Simulation summary

SrZrO3 (Pnma), (100) surface, 11.8 Å film
functional: DFT-PBEsol
remark: doubtful: it includes the strain energy of another functional's geometry
surface formation energy: 1.23 J m⁻²

Bi<sub>3</sub>Sb(010) slab (Cm, No. 8), t<sub>film</sub> = 4.5 Å
functional: DFT-PBE
mean nearest-neighbour distance: 3.041 Å
film thickness (nucleus to nucleus): 2.727 Å
minimum interatomic distance: 3.002 Å

HfZrPtS<sub>6</sub>, 2D sheet
functional: DFT-r2SCAN
electron affinity (EA): 4.98 eV

CeAgCuGe<sub>2</sub> (I-4m2, No. 119)
functional: DFT-PBE
bulk modulus: 88 GPa

GeSiN2O (P21)
functional: DFT (LDA)
remark: doubtful: it includes the strain energy of another functional's geometry
ΔH<sub>f</sub>: -1.41 eV/atom

CoMnP<sub>2</sub>, (010) slab, approximately 10 Å thick, indexed in the ordered unit cell, with As on the outermost P sites
functional: DFT-PBEsol
mean nearest-neighbour distance: 2.254 Å
vertical distance between the top and bottom atoms: 9.953 Å
nearest-neighbour distance from a substitution site to the rest of the slab: 2.355 Å

wurtzite aluminum phosphide(11-20) slab (P6<sub>3</sub>mc, No. 186), t<sub>film</sub> = 3.9 Å
functional: AM05
surface formation energy: 0.76 J m⁻²

GaBSb<sub>2</sub> (P3m1, No. 156)
functional: DFT-PBE
remark: doubtful: it includes the strain energy of another functional's geometry
ΔH<sub>f</sub>: 0.29 eV/atom